amorphous mixed oxide of indium, gallium and zinc in the atomic proportions 2:1:2, H atom (neighbours In at 1.81 Å (which has 4 O), Zn at 1.90 Å (4 O); nearest O at 2.53 and 2.61 Å) at interstitial H (charge -1; as H on metal; nearest metals In at 1.8 Å, Zn at 1.9 Å, Ga at 2.7 Å, Zn at 2.8 Å and In at 3.6 Å)
functional: DFT (r2SCAN)
remark: such values missed their lab check, which had only other elements; a learned potential made the glass; usually not the lowest form at this charge; includes a lasting rearrangement of the glass
quadrupole coupling C_Q of ²H: 0.048 MHz
field-gradient asymmetry η: 0.30